DFT results

PBEsol predicts that ZrCu₅Sb in P4/mmm has a mean atomic volume of 15.8 A^3/atom.

r2SCAN gives Li₂Sc₂Se₃Te in C2 (remark: doubtful) a hole effective mass (harmonic mean over directions) of 2.754 m_e.

r²SCAN+SOC gives ZnPt2In in Pmm2 (+1% biaxial strain in the (010) plane, other dimensions held) a DOS near E_F (about ±0.2 eV) of 0.269 states/eV per atom, a mean magnitude of the group velocity on the Fermi surface of 10.35 10⁵ m/s, an E_strain of 3.618 meV atom⁻¹ and an average in-plane stress (σ_xx + σ_yy)/2 (tensile > 0) of 3.461 GPa.

HSE12s+SOC predicts that BaPt₂Ni in R-3m has a calculated VBM–CBM gap of 0.00 eV.

r2SCAN predicts that AuBiOS in Cmme has a mean atomic volume of 18.4 A^3/atom.

BEEF-vdW predicts that Cs2Ni3Se4 in Fmmm has a mean atomic volume of 28.7 A^3/atom.

r²SCAN+rVV10 predicts that RbKNb2O6 in I4mm (remark: doubtful) has an electron band mass of 0.44 m_e.

LDA predicts that Mg₂CdP₂ in P3m1 has a calculated VBM–CBM gap of 0.63 eV.

r2SCAN gives YHf2N3 in P-3m1 (+2% uniaxial strain along [0001], other dimensions held) (remark: without LO-TO splitting) an ω_max(Γ) of 510 1/cm.

r2SCAN predicts that Ti₃B₄ in Immm has an E_form of -1.00 eV/atom.

HSE06 gives Ga2GeSe in I-42d (at 2 GPa) a calculated VBM–CBM gap of 1.32 eV.

r²SCAN+SOC gives Sc₃Ru₂Au in P4/mmm a mean atomic volume of 17.2 A^3/atom.

r2SCAN gives SrCaGe in F-43m an electron band mass of 0.52 m_e.

LDA predicts that Cd₂Mg₂SeTe₃ in P3m1 (remark: doubtful: it includes the strain energy of another functional's geometry) has an E_form of -0.65 eV/atom.

LDA predicts that Ti₂TaW₅ in C2/m ((001) in-plane biaxial strain of +4.5%, no out-of-plane cell relaxation) has a DOS near E_F (about ±0.2 eV) of 0.959 states/eV per atom.

PBEsol+SOC gives Sc2Pb in P63/mmc a DOS near E_F (about ±0.4 eV) of 1.328 states/eV per atom.

HSE06 predicts that Sb3GaP4 in Pm has a calculated VBM–CBM gap of 0.00 eV.

PBEsol+DMFT gives Li₂TiCrS₄ in P2/m a largest lasting magnetic moment of any d shell in the paramagnetic regime of 3.250 Bohr magnetons and an instantaneous d-shell moment (maximum over sites) of 3.457 Bohr magnetons.

PBEsol gives IrRh2Pt in I-4m2 a C13 of 232.6 GPa, a C33 of 491.3 GPa, a C44 of 205.4 GPa, an isotropically averaged Drude plasma energy of 7.964 eV, an ω_p (basal plane) of 8.234 eV and a Drude ħω_p (c-axis component) of 7.395 eV.

rev-vdW-DF2 predicts that Pb₃HgSe₂Te₂ in R-3m (remark: doubtful: the gap is so narrow that the bands may be inverted) has a hole effective mass (harmonic mean over directions) of 0.917 m_e.

LDA gives bismuth dioxide (BiO₂) in C2/c (remark: without LO-TO splitting) an ω_max(Γ) of 633 1/cm.

r2SCAN gives monoclinic Ba₂BiSbO₆ a unit cell dimension a of 10.46 Å, a length of lattice vector b of 6.041 Å, a unit-cell edge length c of 6.094 Å, a ρ of 7.410 g/cm³, a mean NN distance of 2.180 Å and a conventional-cell β of 125.3 °.

LDA predicts that AlIn3S4Se2 in Cm (remark: doubtful) has a hole effective mass (harmonic mean over directions) of 0.778 m_e.

B3LYP gives 2H-silicon carbide in P6₃mc a calculated VBM–CBM gap of 4.00 eV. In the lab, it shows a band gap of 3.2 eV (2H).

r2SCAN predicts that Ti4Ni4In2SbP in I-4 has an E_form of -0.59 eV/atom.

HSE06+D3 predicts that TiAs2O6F2 in P-3m1 (on the lattice of HfAs2O6F2) has a calculated VBM–CBM gap of 3.99 eV.

PBEsol predicts that SrCaAu2Zn in Imm2 (remark: without LO-TO splitting) has an ω_max(Γ) of 163 1/cm.

HSE12s gives CaCdCu₄O₆ in Pmm2 (+1.5% isotropic strain within the (100) plane) a calculated VBM–CBM gap of 0.00 eV.

r²SCAN+rVV10 predicts that RuNO₂F₆ in Cmmm (under an applied pressure of 1.5 GPa) has a net magnetic moment μ of 0.30 μ_B/atom.

MGGAC predicts that CsRbIn₂O₄ in I-4 has a hole effective mass (harmonic mean over directions) of 2.387 m_e.

PET-OMat-S (machine-learned potential) gives Au₅In in C2/m a K_0 of 115 GPa.

r2SCAN predicts that Mg₂Cd₃SeTe₄ in R3m (+2.4% isotropic strain within the (10-10) plane) (remark: without LO-TO splitting) has an ω_max(Γ) of 291 1/cm.